| Crystal | Symmetry | System | Theory | Cell volume per atom [Å³/atom] |
|---|---|---|---|---|
| AgCdBi | C2/m | - | r2SCAN | 25.4 |
| rhombohedral GaIn4As4Sb | R3m | - | r2SCAN | 28.7 |
| tetragonal silver zinc iodide (Ag2ZnI4) | P-42m | - | TM | 34.6 |
| zinc-blende SiGe | F-43m | uniaxial strain ε = +2.25% along [110] | PBEsol | 21.5 |